Computed values

compound, space group, case, method, remark, ²⁹Si isotropic hyperfine coupling constant [MHz], axial spin-dipolar term b of the ²⁹Si A-tensor (A∥ = a_iso + 2b) [MHz]
4H-SiC, P63mc, "vanadium (V, which isn't a vacancy) on Si's site next to a vacancy of C, 4H polytype, charge 0, spin 1/2, on the hexagonal site of C and the hexagonal site of Si, about Cs symmetry, nucleus: Si with 4 C at 1.87 to 1.89 Å, 5.17 Å from the atom with the most spin, mean of 2 alike", r2SCAN on HSE06 geometries, the isotropic part lacks core polarization, 14.1, 1.09
diamond cubic elemental silicon, "Fd3̄m, #227", "complex of Cl at an interstitial site and substitutional Se, charge 0, spin 1/2, about Cs symmetry, nucleus: Si with 3 Si at 2.34 to 2.35 Å and 1 Se at 2.41 Å, 4.15 Å from the atom with the most spin", DD-PBE0 on HSE06 geometries, probably depends on the cell's size; sensitive to the k-mesh; the isotropic part lacks core polarization, -4.94, -5.32
α-quartz silicon(IV) oxide, -, "complex of substitutional Sn on the Si site and substitutional S on the O site, charge +1, spin 1/2, about C1 symmetry, nucleus: Si with 3 O at 1.58 to 1.59 Å and 1 S at 2.17 Å, 2.17 Å from the atom with the most spin", DD-PBE0 on HSE06 geometries, the isotropic part lacks core polarization, 21.6, 0.54